USb2O6 (space group C2/m, #12) by r2SCAN+rVV10 => shear elastic modulus 39 GPa, Young's modulus of elasticity 93 GPa
double perovskite La2NiMnO6(11-3) surface (space group P21/c, #14) by r2SCAN meta-GGA => surface energy γ 1.35 J m-2